Calculated properties

compound; space group; system; functional; result
LaSiC6; P6/mmm, #191; orbitals: C La Si; r²SCAN+D4; relative Si p orbital weight at the Fermi energy of a free-standing single layer 12 %
Fe2GeB2; Cmmm, #65; (0 1 0) surface plane; r2SCAN; WF 4.86 eV
Pd2CuHg2 intermetallic; I4/mmm, #139; -; r2SCAN; magnetization M 0.00 μ_B/atom
antiperovskite Sc3InN; -; (1 1 1) surface plane; r2SCAN; specific surface energy 1.80 J/m²
strontium gold oxide (Sr2Au2O7); Imma, #74; -; r2SCAN; "shear modulus 64 GPa; elastic modulus (E) 167 GPa"
K2BeSiS4; P2/c, #13; -; HSE06; calculated electronic band gap 4.11 eV
titanium telluride (TiTe4); P4/mcc, #124; -; r²SCAN+rVV10; volume 29.3 Å³/atom
lithium magnesium zirconium nitride (Li12Mg3Zr6N14); P-3, #147; -; r2SCAN; heat of formation -1.23 eV/atom
Ni4O(OH)4F2; P4/mbm, #127; -; r²SCAN+U; heat of formation -1.38 eV/atom
rhodium selenide (Rh2Se); Fm-3m, #225; -; r2SCAN; heat of formation -0.11 eV/atom
Fe2Al3 intermetallic; I4/mmm, #139; -; r2SCAN; "shear modulus 101 GPa; elastic modulus (E) 239 GPa"
MgGa2SiP4; Pmn2_1, #31; (0 1 0) surface plane; r2SCAN; specific surface energy 0.76 J/m²